[a collision-limit estimate on r2SCAN-D4//PBE0-D3(BJ)] gas-phase reaction Ni(PF3)2 → Ni(PF3) + PF3 (remark: not checked against measurements): log10 of the upper-bound first-order rate constant (s⁻¹) in the high-pressure limit at 200 °C = -2.8, log10 of the upper-bound first-order rate constant (s⁻¹) in the high-pressure limit at 300 °C = 0.8, log10 of the upper-bound first-order rate constant (s⁻¹) in the high-pressure limit at 400 °C = 3.3
[a collision-limit estimate on r2SCAN-D4//PBE0-D3(BJ)] the gas-phase reaction Fe(hfac)2 → Fe(hfac) + hfac, hfac: hexafluoroacetylacetonato (remark: not checked against measurements; a ground state's spin is unsure): log10 of the upper-bound first-order rate constant (s⁻¹) in the high-pressure limit at 200 °C = -35.2, log10 of the upper-bound first-order rate constant (s⁻¹) in the high-pressure limit at 300 °C = -25.3, log10 of the upper-bound first-order rate constant (s⁻¹) in the high-pressure limit at 400 °C = -18.3
[a collision-limit estimate on ωB97M(2)//PBE0-D3(BJ)] the gas-phase reaction AlBr3(AsH3) → AlBr3 + AsH3 (remark: not checked against measurements): log10 of the upper-bound first-order rate constant (s⁻¹) in the high-pressure limit at 200 °C = 10.7, log10 of the upper-bound first-order rate constant (s⁻¹) in the high-pressure limit at 300 °C = 11.9, log10 of the upper-bound first-order rate constant (s⁻¹) in the high-pressure limit at 400 °C = 12.7
[a collision-limit estimate on ωB97M(2)//PBE0-D3(BJ)] the gas-phase reaction ZrCp2(OMe)2 → ZrCp2(OMe) + OMe (remark: not checked against measurements): log10 of the upper-bound first-order rate constant (s⁻¹) in the high-pressure limit at 200 °C = -24.4, log10 of the upper-bound first-order rate constant (s⁻¹) in the high-pressure limit at 300 °C = -16.9, log10 of the upper-bound first-order rate constant (s⁻¹) in the high-pressure limit at 400 °C = -11.6
[a collision-limit estimate on r2SCAN-D4//PBE0-D3(BJ)] the gas-phase reaction GaFCl2 → GaFCl + Cl (remark: not checked against measurements): log10 of the upper-bound first-order rate constant (s⁻¹) in the high-pressure limit at 200 °C = -26.6, log10 of the upper-bound first-order rate constant (s⁻¹) in the high-pressure limit at 300 °C = -19.0, log10 of the upper-bound first-order rate constant (s⁻¹) in the high-pressure limit at 400 °C = -13.7
[a collision-limit estimate on PBE0-D3(BJ)] the gas-phase reaction AlEt3(PMe3) → AlEt3 + PMe3 (remark: not checked against measurements): log10 of the upper-bound first-order rate constant (s⁻¹) in the high-pressure limit at 200 °C = 7.3, log10 of the upper-bound first-order rate constant (s⁻¹) in the high-pressure limit at 300 °C = 9.3, log10 of the upper-bound first-order rate constant (s⁻¹) in the high-pressure limit at 400 °C = 10.7
[a collision-limit estimate on r2SCAN-D4//PBE0-D3(BJ)] gas-phase reaction Si(NMe2)3(iPr-amd) → Si(NMe2)3 + iPr-amd, iPr-amd: N,N'-diisopropylacetamidinato (remark: not checked against measurements): log10 of the upper-bound first-order rate constant (s⁻¹) in the high-pressure limit at 200 °C = -17.3, log10 of the upper-bound first-order rate constant (s⁻¹) in the high-pressure limit at 300 °C = -10.4, log10 of the upper-bound first-order rate constant (s⁻¹) in the high-pressure limit at 400 °C = -5.6
[a collision-limit estimate on PBE0-D3(BJ)] the gas-phase reaction Cu(acac)(C2H4) → Cu(acac) + C2H4, acac: acetylacetonato (remark: not checked against measurements): log10 of the upper-bound first-order rate constant (s⁻¹) in the high-pressure limit at 200 °C = 0.5, log10 of the upper-bound first-order rate constant (s⁻¹) in the high-pressure limit at 300 °C = 3.6, log10 of the upper-bound first-order rate constant (s⁻¹) in the high-pressure limit at 400 °C = 5.8
[a collision-limit estimate on r2SCAN-D4//PBE0-D3(BJ)] gas-phase reaction Si(NEtMe)4 → Si(NEtMe)3 + NEtMe (remark: not checked against measurements): log10 of the upper-bound first-order rate constant (s⁻¹) in the high-pressure limit at 200 °C = -20.0, log10 of the upper-bound first-order rate constant (s⁻¹) in the high-pressure limit at 300 °C = -12.8, log10 of the upper-bound first-order rate constant (s⁻¹) in the high-pressure limit at 400 °C = -7.8
[a collision-limit estimate on PBE0-D3(BJ)] gas-phase reaction Si(NH2)(OMe)3 → Si(OMe)3 + NH2 (remark: not checked against measurements): log10 of the upper-bound first-order rate constant (s⁻¹) in the high-pressure limit at 200 °C = -32.7, log10 of the upper-bound first-order rate constant (s⁻¹) in the high-pressure limit at 300 °C = -23.9, log10 of the upper-bound first-order rate constant (s⁻¹) in the high-pressure limit at 400 °C = -17.6
[a collision-limit estimate on r2SCAN-D4//PBE0-D3(BJ)] gas-phase reaction Zr(OMe)3(OiPr) → Zr(OMe)2(OiPr) + OMe (remark: not checked against measurements): log10 of the upper-bound first-order rate constant (s⁻¹) in the high-pressure limit at 200 °C = -29.3, log10 of the upper-bound first-order rate constant (s⁻¹) in the high-pressure limit at 300 °C = -20.7, log10 of the upper-bound first-order rate constant (s⁻¹) in the high-pressure limit at 400 °C = -14.6
[a collision-limit estimate on r2SCAN-D4//PBE0-D3(BJ)] gas-phase reaction SiMe3(CH2SiMe3) → SiMe3 + CH2SiMe3 (remark: not checked against measurements): log10 of the upper-bound first-order rate constant (s⁻¹) in the high-pressure limit at 200 °C = -18.2, log10 of the upper-bound first-order rate constant (s⁻¹) in the high-pressure limit at 300 °C = -11.4, log10 of the upper-bound first-order rate constant (s⁻¹) in the high-pressure limit at 400 °C = -6.7
[a collision-limit estimate on r2SCAN-D4//PBE0-D3(BJ)] the gas-phase reaction TiCl3(NHEt) → TiCl3 + NHEt (remark: not checked against measurements): log10 of the upper-bound first-order rate constant (s⁻¹) in the high-pressure limit at 200 °C = -17.1, log10 of the upper-bound first-order rate constant (s⁻¹) in the high-pressure limit at 300 °C = -10.9, log10 of the upper-bound first-order rate constant (s⁻¹) in the high-pressure limit at 400 °C = -6.4
[a collision-limit estimate on ωB97M-V//PBE0-D3(BJ)] gas-phase reaction Ti(C5Me5)(OiPr)3 → Ti(C5Me5)(OiPr)2 + OiPr (remark: not checked against measurements): log10 of the upper-bound first-order rate constant (s⁻¹) in the high-pressure limit at 200 °C = -18.8, log10 of the upper-bound first-order rate constant (s⁻¹) in the high-pressure limit at 300 °C = -11.8, log10 of the upper-bound first-order rate constant (s⁻¹) in the high-pressure limit at 400 °C = -6.9
[a collision-limit estimate on r2SCAN-D4//PBE0-D3(BJ)] gas-phase reaction SH → S + H (remark: not checked against measurements): log10 of the upper-bound first-order rate constant (s⁻¹) in the high-pressure limit at 200 °C = -24.5, log10 of the upper-bound first-order rate constant (s⁻¹) in the high-pressure limit at 300 °C = -17.5, log10 of the upper-bound first-order rate constant (s⁻¹) in the high-pressure limit at 400 °C = -12.7
[a collision-limit estimate on r2SCAN-D4//PBE0-D3(BJ)] gas-phase reaction BiMe2(NEt2) → BiMe2 + NEt2 (remark: not checked against measurements): log10 of the upper-bound first-order rate constant (s⁻¹) in the high-pressure limit at 200 °C = 2.7, log10 of the upper-bound first-order rate constant (s⁻¹) in the high-pressure limit at 300 °C = 5.6, log10 of the upper-bound first-order rate constant (s⁻¹) in the high-pressure limit at 400 °C = 7.6
[a collision-limit estimate on PBE0-D3(BJ)] the gas-phase reaction BiCl → Bi + Cl (remark: not checked against measurements; spin-orbit coupling is treated only roughly): log10 of the upper-bound first-order rate constant (s⁻¹) in the high-pressure limit at 200 °C = -18.3, log10 of the upper-bound first-order rate constant (s⁻¹) in the high-pressure limit at 300 °C = -12.5, log10 of the upper-bound first-order rate constant (s⁻¹) in the high-pressure limit at 400 °C = -8.4
[a collision-limit estimate on ωB97M(2)//PBE0-D3(BJ)] gas-phase reaction ZrEt → Zr + Et (remark: not checked against measurements; a ground state's spin is unsure; spin-orbit coupling is treated only roughly): log10 of the upper-bound first-order rate constant (s⁻¹) in the high-pressure limit at 200 °C = -8.5, log10 of the upper-bound first-order rate constant (s⁻¹) in the high-pressure limit at 300 °C = -4.1, log10 of the upper-bound first-order rate constant (s⁻¹) in the high-pressure limit at 400 °C = -1.1
[a collision-limit estimate on ωB97M(2)//PBE0-D3(BJ)] gas-phase reaction SiMe3(GeH3) → SiMe3 + GeH3 (remark: not checked against measurements): log10 of the upper-bound first-order rate constant (s⁻¹) in the high-pressure limit at 200 °C = -16.9, log10 of the upper-bound first-order rate constant (s⁻¹) in the high-pressure limit at 300 °C = -10.8, log10 of the upper-bound first-order rate constant (s⁻¹) in the high-pressure limit at 400 °C = -6.5
[a collision-limit estimate on ωB97M(2)//PBE0-D3(BJ)] gas-phase reaction PCl2(OSiMe3) → PCl2 + OSiMe3 (remark: not checked against measurements): log10 of the upper-bound first-order rate constant (s⁻¹) in the high-pressure limit at 200 °C = -28.3, log10 of the upper-bound first-order rate constant (s⁻¹) in the high-pressure limit at 300 °C = -19.9, log10 of the upper-bound first-order rate constant (s⁻¹) in the high-pressure limit at 400 °C = -14.0
[a collision-limit estimate on PBE0-D3(BJ)] the gas-phase reaction SiHCl3 → SiHCl2 + Cl (remark: not checked against measurements): log10 of the upper-bound first-order rate constant (s⁻¹) in the high-pressure limit at 200 °C = -32.1, log10 of the upper-bound first-order rate constant (s⁻¹) in the high-pressure limit at 300 °C = -23.4, log10 of the upper-bound first-order rate constant (s⁻¹) in the high-pressure limit at 400 °C = -17.4
[a collision-limit estimate on ωB97M(2)//PBE0-D3(BJ)] gas-phase reaction SiMe3Cl → SiMe2Cl + Me (remark: not checked against measurements): log10 of the upper-bound first-order rate constant (s⁻¹) in the high-pressure limit at 200 °C = -24.6, log10 of the upper-bound first-order rate constant (s⁻¹) in the high-pressure limit at 300 °C = -17.0, log10 of the upper-bound first-order rate constant (s⁻¹) in the high-pressure limit at 400 °C = -11.7
[a collision-limit estimate on CCSD(T)//PBE0-D3(BJ)] gas-phase reaction MnCp(CO)2(thf) → MnCp(CO)(thf) + CO, thf: tetrahydrofuran (remark: not checked against measurements; a ground state's spin is unsure; the program warned about an electronic state): log10 of the upper-bound first-order rate constant (s⁻¹) in the high-pressure limit at 200 °C = 0.3, log10 of the upper-bound first-order rate constant (s⁻¹) in the high-pressure limit at 300 °C = 3.8, log10 of the upper-bound first-order rate constant (s⁻¹) in the high-pressure limit at 400 °C = 6.3
[a collision-limit estimate on r2SCAN-D4//PBE0-D3(BJ)] gas-phase reaction GaMe2(OMe) → GaMe(OMe) + Me (remark: not checked against measurements): log10 of the upper-bound first-order rate constant (s⁻¹) in the high-pressure limit at 200 °C = -13.4, log10 of the upper-bound first-order rate constant (s⁻¹) in the high-pressure limit at 300 °C = -7.9, log10 of the upper-bound first-order rate constant (s⁻¹) in the high-pressure limit at 400 °C = -4.0
[a collision-limit estimate on PBE0-D3(BJ)] the gas-phase reaction SiH2(OH2) → SiH2 + H2O (remark: not checked against measurements): log10 of the upper-bound first-order rate constant (s⁻¹) in the high-pressure limit at 200 °C = 8.8, log10 of the upper-bound first-order rate constant (s⁻¹) in the high-pressure limit at 300 °C = 10.1, log10 of the upper-bound first-order rate constant (s⁻¹) in the high-pressure limit at 400 °C = 10.9
[a collision-limit estimate on PBE0-D3(BJ)] gas-phase reaction In(tfac) → In + tfac, tfac: trifluoroacetylacetonato (remark: not checked against measurements; spin-orbit coupling is treated only roughly): log10 of the upper-bound first-order rate constant (s⁻¹) in the high-pressure limit at 200 °C = -25.2, log10 of the upper-bound first-order rate constant (s⁻¹) in the high-pressure limit at 300 °C = -17.9, log10 of the upper-bound first-order rate constant (s⁻¹) in the high-pressure limit at 400 °C = -12.7
[a collision-limit estimate on ωB97M(2)//PBE0-D3(BJ)] the gas-phase reaction Pb(OEt)2 → Pb(OEt) + OEt (remark: not checked against measurements): log10 of the upper-bound first-order rate constant (s⁻¹) in the high-pressure limit at 200 °C = -11.0, log10 of the upper-bound first-order rate constant (s⁻¹) in the high-pressure limit at 300 °C = -5.6, log10 of the upper-bound first-order rate constant (s⁻¹) in the high-pressure limit at 400 °C = -1.8
[a collision-limit estimate on PBE0-D3(BJ)] gas-phase reaction [Sc(NHMe)3]2 → 2 Sc(NHMe)3 (remark: not checked against measurements): log10 of the upper-bound first-order rate constant (s⁻¹) in the high-pressure limit at 200 °C = -7.6, log10 of the upper-bound first-order rate constant (s⁻¹) in the high-pressure limit at 300 °C = -2.7, log10 of the upper-bound first-order rate constant (s⁻¹) in the high-pressure limit at 400 °C = 0.6
[a collision-limit estimate on PBE0-D3(BJ)] the gas-phase reaction In(dmamp) → In + dmamp, dmamp: 1-dimethylamino-2-methyl-2-propoxo (remark: not checked against measurements; spin-orbit coupling is treated only roughly): log10 of the upper-bound first-order rate constant (s⁻¹) in the high-pressure limit at 200 °C = -20.9, log10 of the upper-bound first-order rate constant (s⁻¹) in the high-pressure limit at 300 °C = -14.3, log10 of the upper-bound first-order rate constant (s⁻¹) in the high-pressure limit at 400 °C = -9.6
[a collision-limit estimate on CCSD(T)//PBE0-D3(BJ)] the gas-phase reaction Sb(NH2)3 → Sb(NH2)2 + NH2 (remark: not checked against measurements): log10 of the upper-bound first-order rate constant (s⁻¹) in the high-pressure limit at 200 °C = -13.1, log10 of the upper-bound first-order rate constant (s⁻¹) in the high-pressure limit at 300 °C = -7.6, log10 of the upper-bound first-order rate constant (s⁻¹) in the high-pressure limit at 400 °C = -3.8
[a collision-limit estimate on PBE0-D3(BJ)] gas-phase reaction Hf(MeCp)2Me(OMe) → Hf(MeCp)Me(OMe) + MeCp (remark: not checked against measurements): log10 of the upper-bound first-order rate constant (s⁻¹) in the high-pressure limit at 200 °C = -19.5, log10 of the upper-bound first-order rate constant (s⁻¹) in the high-pressure limit at 300 °C = -12.3, log10 of the upper-bound first-order rate constant (s⁻¹) in the high-pressure limit at 400 °C = -7.3
[a collision-limit estimate on ωB97M(2)//PBE0-D3(BJ)] the gas-phase reaction [Zn(SiMe3)2]2 → 2 Zn(SiMe3)2 (remark: not checked against measurements; the dimer is a loose pair; at the collision or kT/h limit): log10 of the upper-bound first-order rate constant (s⁻¹) in the high-pressure limit at 200 °C = 13.0